First-principles data

Formula; Space group; Functional; Result
tetragonal Ag₂ScGaSe₄; I4̄, No. 82; r²SCAN+rVV10 and r²SCAN; stiffness coefficient c16 -0.3 GPa
beta-NaLiSO4; P31c; r2SCAN; "stiffness coefficient c11 67.7 GPa; stiffness coefficient c12 25.0 GPa; stiffness coefficient c13 30.4 GPa; stiffness coefficient c33 104 GPa; stiffness coefficient c44 28.2 GPa; stiffness coefficient c15 -1.8 GPa"
orthorhombic Sr₂CdAs₂; Cmc2₁, No. 36; r²SCAN+rVV10 and r²SCAN; "stiffness coefficient c11 103 GPa; stiffness coefficient c12 31.0 GPa; stiffness coefficient c13 28.1 GPa; stiffness coefficient c22 77.0 GPa; stiffness coefficient c23 31.0 GPa; stiffness coefficient c33 56.2 GPa"
TaIrGe; F-43m; r2SCAN; "stiffness coefficient c11 300 GPa; stiffness coefficient c12 175 GPa; stiffness coefficient c44 106 GPa"
CaV4O10; Pmm2; r²SCAN+U and HSE06; "stiffness coefficient c11 200 GPa; stiffness coefficient c12 96.4 GPa; stiffness coefficient c13 31.4 GPa; stiffness coefficient c22 172 GPa; stiffness coefficient c23 26.5 GPa; stiffness coefficient c33 42.9 GPa"
orthorhombic Ba₂In₂O₅; Pmm2, No. 25; r2SCAN; "stiffness coefficient c11 196 GPa; stiffness coefficient c12 84.3 GPa; stiffness coefficient c13 74.6 GPa; stiffness coefficient c22 177 GPa; stiffness coefficient c23 76.4 GPa; stiffness coefficient c33 144 GPa"
cubic MgCd₇Te₈; F4̄3m, No. 216; r²SCAN+rVV10 and r²SCAN; "stiffness coefficient c11 52.8 GPa; stiffness coefficient c12 37.1 GPa; stiffness coefficient c44 19.2 GPa"
Se2S; C2; r²SCAN+rVV10 and r²SCAN; "stiffness coefficient c44 16.4 GPa; stiffness coefficient c55 20.6 GPa; stiffness coefficient c66 5.2 GPa; stiffness coefficient c15 -9.9 GPa; stiffness coefficient c25 7.4 GPa; stiffness coefficient c35 0.6 GPa"